- Ag (Fm-3m), In substituting for Ag at the (111) coherent twin boundary: r2SCAN (VASP) net atomic charge of In from Bader analysis, site nearest the fault plane 0.5 e, minimum In–Ag separation for the site nearest the fault plane 2.927 Å, In off-site displacement (site nearest the fault plane) 0.00 Å, Bader charge on In in the bulk-like region far from the fault 0.5 e, smallest indium–silver separation well away from the fault 2.927 Å, off-site shift Δr(In) at a site remote from the fault 0.00 Å